Li2YScS4 (lithium yttrium scandium sulfide) (space group #10) | r2SCAN meta-GGA | mean electronic relative permittivity: 5.723 | long-wavelength refractive index (mean over directions): 2.392
Mg2BeHgZn2Te6 (space group #5) | HLE16 | mean electronic relative permittivity: 6.174 | long-wavelength refractive index (mean over directions): 2.485
ordered Mg0.4Cd0.6S0.8Se0.2 (space group #44), lattice parameters set to Mg2Zn3S4Se values | r2SCAN meta-GGA | mean electronic relative permittivity: 4.885 | long-wavelength refractive index (mean over directions): 2.210
AgInAt4 (space group I-4), -1.6% biaxial strain in the (001) plane | GGA-PBEsol (remark: doubtful) | mean electronic relative permittivity: 6.650 | long-wavelength refractive index (mean over directions): 2.579
B1 BaO, +1.2% (001) biaxial strain | EV93 | mean electronic relative permittivity: 4.001 | long-wavelength refractive index (mean over directions): 2.000 | birefringence (extraordinary less ordinary index): 0.017 [experimental value: unstrained BaO (rock-salt, Fm-3m): electronic permittivity 3.8, refractive index 1.98 (at 589 nm)]
SrLa2ZnO5 (space group I4/mcm) | r2SCAN meta-GGA | mean electronic relative permittivity: 4.341 | long-wavelength refractive index (mean over directions): 2.083 | birefringence (extraordinary less ordinary index): -0.049
CsIn4I5 (space group I4/m) | r2SCAN meta-GGA | mean electronic relative permittivity: 5.311 | long-wavelength refractive index (mean over directions): 2.304
NaLi2AcP2 (space group P-3m1), -4.5% biaxial strain in the (0001) plane, other dimensions held | GGA-PBEsol (remark: doubtful) | mean electronic relative permittivity: 11.40 | long-wavelength refractive index (mean over directions): 3.376
Rb6OTe2 (space group #225), lattice parameters set to Cs6OTe2 values | r2SCAN meta-GGA | mean electronic relative permittivity: 3.744 | long-wavelength refractive index (mean over directions): 1.935 | birefringence (extraordinary less ordinary index): 0.000
LaBr2I (space group #63) | GGA-PBEsol | mean electronic relative permittivity: 5.054 | long-wavelength refractive index (mean over directions): 2.248
KGaGeSe3S (space group #1) | r2SCAN meta-GGA | mean electronic relative permittivity: 5.083 | long-wavelength refractive index (mean over directions): 2.255
delafossite AgAlO2 (space group R-3m), +4.5% shear strain between [0001] and [11-20] | r²SCAN+D4 | mean electronic relative permittivity: 5.319 | long-wavelength refractive index (mean over directions): 2.306
Y6WO12 (yttrium tungsten oxide) (space group #148) | GGA-PBEsol | mean electronic relative permittivity: 4.615 | long-wavelength refractive index (mean over directions): 2.148 | birefringence (extraordinary less ordinary index): -0.058
ordered Al0.75In0.25P0.75Sb0.25 (space group #25) | GGA-PBEsol (remark: doubtful) | mean electronic relative permittivity: 10.01 | long-wavelength refractive index (mean over directions): 3.163
Zn2GeSiP4 (space group I-4) | r2SCAN meta-GGA | mean electronic relative permittivity: 10.02 | long-wavelength refractive index (mean over directions): 3.166
MgGa2HfO6 (magnesium gallium hafnium oxide) (space group #146), [11-20] axis strained uniaxially by +2.4% | r²SCAN+D3(BJ)-ATM | mean electronic relative permittivity: 3.958 | long-wavelength refractive index (mean over directions): 1.989